Simulation summary

compound & space group & case & theory & remark & energy of formation [eV] \\
\hline
As4 In7 P3 & No. 44 & neutral P antisite on the As site (site 2 of 2), relative to the pure elements, supercell of 28 atoms & r²SCAN+rVV10 & - & 0.0 \\
Cu2PtC6N8H6 & No. 164 & neutral C antisite on the Cu site, relative to the pure elements, supercell of 69 atoms & vdW-DF-C09 & doubtful: it includes the strain energy of another functional's geometry & 8.2 \\
Pb1 Pd1 Th1 & No. 216 & neutral missing Pd atom, relative to the pure elements, supercell of 24 atoms & PET-MAD-S 1.6 (machine-learned potential) & - & 1.5 \\
Cd6 S1 Se7 Zn2 & No. 156 & neutral S self-interstitial, relative to the pure elements, supercell of 48 atoms & r²SCAN+D3(BJ)-ATM & doubtful: it includes the strain energy of another functional's geometry & 0.8 \\
Ir1 K1 Li6 O6 & No. 166 & neutral Ir antisite on the Li site, relative to the pure elements, supercell of 28 atoms & r²SCAN+D3(BJ)-ATM & doubtful: it includes the strain energy of another functional's geometry & 5.1 \\
HfZrSbAs & P63mc & neutral Sb-on-As antisite, 32-atom cell, from the pure elements & HSE06 & doubtful: it includes the strain energy of another functional's geometry & 1.5 \\
Ca1 Pd3 Sb4 Sr2 & No. 115 & neutral missing Sb atom (site 1 of 3), relative to the pure elements, supercell of 30 atoms & PET-OMat-S (machine-learned potential) & - & 1.1 \\
Ni1 Ru2 Sc3 & No. 123 & neutral Sc antisite on the Ru site, relative to the pure elements, supercell of 24 atoms & PBEsol & - & 1.7 \\